Simulation summary

[r2SCAN-D4//ωB97X-D3(BJ)] TaH2 + F⁺ + 2e⁻ channel in the electron ionization of gas-phase TaH2F (remark: not checked against measurements; a ground state's spin is unsure): thermochemical threshold Eth(0 K) = 24.41 eV
[PBE0-D3(BJ)//ωB97X-D3(BJ)] gas-phase dissociative ionization e⁻ + ZnMe2(SMe2) → ZnMe(SMe2) + CH3⁺ + 2 e⁻ (remark: not checked against measurements): thermochemical threshold Eth(0 K) = 13.04 eV
[B2GP-PLYP-D3(BJ)//ωB97X-D3(BJ)] the gas-phase dissociative electron attachment e⁻ + 4-NCC6H4NH2 → C6H6N⁻ (SMILES Nc1cc[c]cc1) + CN, parent molecule: 4-aminobenzonitrile (remark: not checked against measurements): thermochemical threshold Eth(0 K) = 5.16 eV
[B2GP-PLYP-D3(BJ)//ωB97X-D3(BJ)] gas-phase dissociative electron attachment e⁻ + PhOMe → C7H7O (SMILES [CH2]Oc1ccccc1) + H⁻, parent molecule: anisole (remark: not checked against measurements): thermochemical threshold Eth(0 K) = 3.54 eV